Computed values

Calculations on InTlF₆ [P3] with HSE06 hybrid DFT yield a total-energy difference E − E(ordered R-3) of -0.968 meV atom⁻¹.